First-principles data

Calculations on the band of the umbrella of SiH3 bonded to Ge (2 modes per cell) at the reacting site after the step Si2H6(g) → SiH3* + SiH3* (at the two atoms of one dimer (bare Ge and bare Ge)) on otherwise H-covered Si(001)-2×1 (2.4 nm² cell) with r2SCAN+rVV10 (remark: the product may have lower forms) yield an intensity-weighted ⟨ν̃_harm⟩ of 854 cm-1 and a harmonic wavenumber ν̃ of the deuterated analogue (D instead of H) of 633 cm-1.